First-principles data

We ran LDA on trigonal MgPb2S2Se [P-3m1] and found that its calculated band gap is 0.28 eV.

We ran r2SCAN on the (110) surface of HfPd2Ag [P4/mmm] (4.8 Å film) and found that its calculated band gap is 0.00 eV.

We ran vdW-DF-C09 on a sheet of CaOCl [C2/m] (1 layer) and found that its calculated band gap is 2.63 eV.

We ran HISS on the (110) surface of cubic AlCuRhSc [F-43m] (6.5 Å slab) and found that its calculated band gap is 0.00 eV.

We ran HSE06 on the (001) surface of LaCrF6 [Fm-3m] (8.4 Å film) and found that its calculated band gap is 5.16 eV.

When hexagonal CrPt3 [P6_3/mmc] is calculated with r2SCAN+rVV10, the calculated band gap is 0.00 eV.

When monoclinic Au6In3Sb2 [P2_1/c] is calculated with HSE06, the calculated band gap is 0.00 eV.

We ran r2SCAN on the (100) surface of MgBiS2Br [C2/m] (18.9 Å film) and found that its calculated band gap is 1.65 eV.

We ran vdW-DF-cx on the (010) surface of CaLaAgTe3 [P21/m] (10.8 Å film) and found that its calculated band gap is 0.72 eV.

We ran MS0 on the (010) surface of Al2Si2O7 [P21/c] (14.0 Å film) and found that its calculated band gap is 4.97 eV.

When Co6BSi2 [P-62m] is calculated with PBEsol+DMFT, the calculated band gap is 0.00 eV.

When the (100) surface of tetragonal MoV8 [I4/mmm] (17.9 Å slab) is calculated with r2SCAN+SOC, the calculated band gap is 0.00 eV.

When the (11-20) surface of SrCa2N2 [P-3m1] (5.9 Å film) is calculated with r2SCAN+rVV10, the calculated band gap is 0.68 eV.

We ran v2-sregTM on the (0001) surface of trigonal In3Ir2 [P-3m1] (11.0 Å slab) and found that its calculated band gap is 0.00 eV.

When the (110) surface of IrCoGe2 [Fm-3m] (4.2 Å film) is calculated with HSE06, the calculated band gap is 0.00 eV.

When the (110) surface of tetragonal ScTe [P4/nmm] (11.3 Å slab) is calculated with HSE06, the calculated band gap is 0.00 eV.

We ran HSE06 on Ge4SeTe3 [P2/c] and found that its calculated band gap is 0.68 eV.

We ran PBEsol+DMFT on the (100) surface of CaNiO3 [I4/mcm] (5.0 Å film) and found that its calculated band gap is 0.00 eV.

When the (100) surface of TiSiSb [P4/nmm] (10.8 Å film) is calculated with LDA, the calculated band gap is 0.00 eV.

When the (100) surface of orthorhombic N3Sc2Y [Pmmn] (8.1 Å slab) is calculated with PBEsol, the calculated band gap is 0.00 eV.

We ran HSE06 on the (10-10) surface of NbTi2C3 [P-3m1] (10.7 Å film) and found that its calculated band gap is 0.00 eV.

We ran r2SCAN+rVV10 on Hf2CoSb [P21/m] and found that its calculated band gap is 0.00 eV.

When the (11-20) surface of hexagonal NiSiZr [P6_3mc] (6.0 Å slab) is calculated with HSE06, the calculated band gap is 0.00 eV.

We ran r2SCAN+rVV10+SOC on the (100) surface of tetragonal AuRuTa [I4mm] (13.2 Å slab) and found that its calculated band gap is 0.00 eV.